Calculated properties

formula; symmetry; case; method; remark; result
alpha-Al2O3; R-3c; Os on Al's site, charge +2, spin 3/2, about C3 symmetry, nucleus: Al with 6 O at 1.84 to 1.98 Å, 3.52 Å from the atom with the most spin, mean of 3 alike; r2SCAN on HSE06 geometries; the sign means little, as η is near 1; quadrupole coupling eQVzz/h of ²⁷Al 2.38 MHz
wurtzite aluminum nitride; P63mc; (Li_Al + S_N) complex, charge +1, spin 1, about Cs symmetry, nucleus: Al with 4 N at 1.88 to 1.90 Å, 4.62 Å from the atom with the most spin, mean of 2 alike; DD-PBE0 on HSE06 geometries; -; "quadrupole coupling eQVzz/h of ²⁷Al -2.05 MHz; net spin on the atom (in its Voronoi cell) 0.003 electrons"
C; Fd-3m; Al on C's site next to N on C's site, charge -1, spin 1/2, about Cs symmetry, nucleus: Al with 1 N at 1.71 Å and 3 C at 1.78 to 1.80 Å, part of the defect, 2.64 Å from the atom with the most spin; r2SCAN on HSE06 geometries; -; "quadrupole coupling eQVzz/h of ²⁷Al 8.69 MHz; net spin on the atom (in its Voronoi cell) 0.001 electrons"